DFT results

* SiHI2 adsorbed on Si-terminated MnP-type RhSi(011) (axes b < a < c) precovered with 12.6 Si per nm², 1.58 nm² cell: rev-vdW-DF2 (remark: the search may have missed a lower arrangement of the layer) total net Bader charge summed over the adsorbate atoms -0.15 e, adsorption-induced work function change 0.07 eV, top harmonic vibrational frequency of the adsorbed species 2129 cm⁻¹
* O₃ adsorbed on Ru(0001) precovered with 1.3 dmbd per nm², 1.59 nm² cell, dmbd: 2,3-dimethylbutadiene: rev-vdW-DF2 (remark: includes a transfer of charge that depends on the cell, and is probably overstated; an adsorbed state may be short-lived; only a state on top of the layer, and a chemisorbed one may have been missed; it may split as it lands) total net Bader charge summed over the adsorbate atoms -0.49 e, adsorption-induced work function change 0.96 eV, top harmonic vibrational frequency of the adsorbed species 1025 cm⁻¹